With SevenNet-l3i5 (machine-learned potential), we obtain for tetragonal ordered AlAs₀.₄Sb₀.₆ in No. 119 a ΔHf of -0.3 eV/atom.
With PBEsol, we obtain for rhombohedral YInGa₂O₆ in No. 146 a ΔHf of -2.3 eV/atom.
Calculations on WGe2 in I4/mmm with LDA (remark: doubtful: it includes the strain energy of another functional's geometry) yield a ΔHf of 0.0 eV/atom.
Calculations on orthorhombic TiMo₃ in No. 65 with SevenNet-l3i5 (machine-learned potential) yield a ΔHf of -0.1 eV/atom.